Computed values

Q: What does r2SCAN give for cubic ZrN (#225) (in hydrostatic tension) (remark: past the first instability in r2SCAN)?
A: The mean stress σm in hydrostatic tension at 8% mean normal strain is 36.8 GPa, the mean stress σm in hydrostatic tension at 10% mean normal strain is 40.4 GPa, the mean stress σm in hydrostatic tension at 12% mean normal strain is 42.7 GPa, the mean stress σm in hydrostatic tension at 14% mean normal strain is 43.9 GPa, the mean stress σm in hydrostatic tension at 16% mean normal strain is 44.3 GPa and the mean stress σm in hydrostatic tension at 18% mean normal strain is 44.0 GPa.